Simulation summary

When a two-dimensional crystal of ZnSiS3 is calculated with DFT (LDA) (remark: doubtful), the E_vac − E_F is 6.41 eV.
We ran DFT (PBE) on B2 PtAl(110) (slab thickness = 6.5 Å) and found that its E_vac − E_F is 4.64 eV.
We ran DFT (LDA) on a slab model of the (001) surface of ruthenium (Ru) (film thickness ~10 Å) and found that its E_vac − E_F is 5.17 eV.
When fcc titanium(001) (slab thickness = 8.1 Å) is calculated with DFT (r2SCAN), the E_vac − E_F is 4.12 eV. In the lab, Ti (P63/mmc) shows a work function of 4.33 eV (approximate).
We ran AM05 on alpha-strontium disilicide(001) (slab thickness = 4.9 Å) and found that its E_vac − E_F is 2.90 eV.
We ran DFT (PBE) on a slab model of the (001) surface of Al2CuMg (thickness ~14 Å, Ti replacing the outermost Al atoms) and found that its E_vac − E_F is 2.99 eV.
We ran DFT (PBE) on Al5Nb(10-10) (space group P6_322, No. 182) (slab thickness = 13.0 Å) and found that its E_vac − E_F is 3.95 eV.
We ran DFT (PBE) on the (001) face of rhenium ditelluride (ReTe2) (space group Pa-3, No. 205) (slab thickness = 6.5 Å) and found that its E_vac − E_F is 3.98 eV.
We ran DFT (PBE) on the (110) surface of rock-salt ZnO (space group Fm-3m) (13.8 Å film) and found that its E_vac − E_F is 5.14 eV. In the lab, ZnO (P63mc) shows a work function of 4.6 eV.
We ran DFT (PBEsol) on a sheet of TaWTe4 (space group Cm) (2 layers) and found that its E_vac − E_F is 4.86 eV.
We ran DFT (PBE) on the (111) surface of L12 TaCo3 (space group Pm-3m) (10.4 Å film) and found that its E_vac − E_F is 4.65 eV.
We ran rev-vdW-DF2 on a (10-10) film of Sc2VN3 (about 8 Å thick ({211} on the underlying cubic axes)) and found that its E_vac − E_F is 3.27 eV.
When the (10-10) surface of Cu2Al3 (space group P-3m1) (10.8 Å film) is calculated with PBE+D3(BJ), the E_vac − E_F is 4.55 eV.
When ordered Nb0.5Ta0.5(100) (space group Cmmm, No. 65) (slab thickness = 8.2 Å) is calculated with DFT (PBE), the E_vac − E_F is 3.63 eV.
We ran DFT (PBEsol) on L10 iron platinum(101) (slab thickness = 4.4 Å) and found that its E_vac − E_F is 4.92 eV.
When AlAgAu(11-20) (space group R3m, No. 160) (slab thickness = 5.9 Å) is calculated with DFT (PBE), the E_vac − E_F is 4.27 eV.
When the (10-10) face of tungsten mononitride (WN) (space group P6_3mc, No. 186) (slab thickness = 10.0 Å) is calculated with r²SCAN+rVV10, the E_vac − E_F is 4.92 eV. As measured, WN (phase not stated) has a work function of 5 eV.
When marcasite-type ruthenium diarsenide(100) (space group Pnnm, No. 58) (slab thickness = 13.6 Å) is calculated with DFT (r2SCAN), the E_vac − E_F is 4.87 eV.
When In-site Zn (Zn_In) in a sheet of ordered In0.5Ga0.5Se (sublattice concentration 1/8) is calculated with PBEsol+D3 (remark: doubtful), the E_vac − E_F is 5.17 eV.
We ran DFT (r2SCAN) on the (001) surface of CoWP (space group Pnma) (10.0 Å film) and found that its E_vac − E_F is 4.33 eV.
When a (0001) film of Sb (about 15 Å thick) is calculated with DFT (PBEsol), the E_vac − E_F is 4.24 eV.
When Nb3Te4(0001) (space group P6_3/m, No. 176) (slab thickness = 5.5 Å) is calculated with DFT (PBE), the E_vac − E_F is 4.47 eV.
When a slab model of the (010) surface of titanium monosilicide (TiSi) (thickness ~8 Å, Hf replacing the outermost Ti atoms) is calculated with DFT (PBE), the E_vac − E_F is 3.52 eV.
We ran DFT (LDA) on a two-dimensional crystal of BiNbCl (space group P3m1, No. 156) (1 ML) (remark: doubtful) and found that its E_vac − E_F is 4.10 eV.
We ran DFT (PBE) on the (11-20) surface of NiAgIn3 (space group P3m1) (4.6 Å film) and found that its E_vac − E_F is 4.11 eV.
When AgMg(11-20) (space group R-3m, No. 166) (slab thickness = 8.9 Å) is calculated with BLYP, the E_vac − E_F is 2.70 eV.
We ran DFT (LDA) on a sheet of ZrTiSe4 (space group P2/m) (1 layer) (remark: doubtful) and found that its E_vac − E_F is 5.54 eV.
When CrWSi4(100) (space group C2/m, No. 12) (slab thickness = 3.8 Å) is calculated with DFT (r2SCAN) (remark: doubtful), the E_vac − E_F is 4.36 eV.
We ran DFT (PBE) on the (10-10) surface of WAl5 (space group P6322) (4.3 Å film) and found that its E_vac − E_F is 4.49 eV.
When NiAs-type chromium antimonide(10-10) (space group P6_3/mmc, No. 194) (slab thickness = 6.8 Å) is calculated with WC, the E_vac − E_F is 4.77 eV.
We ran DFT (PBE) on InCo2Sb(100) (space group C2/m, No. 12) (slab thickness = 6.0 Å) and found that its E_vac − E_F is 3.87 eV.
When Al2NiRu(110) (space group P4/mmm, No. 123) (slab thickness = 8.4 Å) is calculated with DFT (PBEsol), the E_vac − E_F is 4.88 eV.